optB88-vdW predicts that a neutral Si vacancy in orthorhombic Hf$_2$AlSi$_2$ [Immm] (calculated in a cell of 30 atoms) has a density of states N(E) averaged over approximately E$_F$ ± 0.4 eV of 0.356 states/eV per atom. DFT-PBEsol gives triclinic CdPbHg$_2$Zn$_2$S$_6$ [P1] a V/N of 21.0 Å³/atom.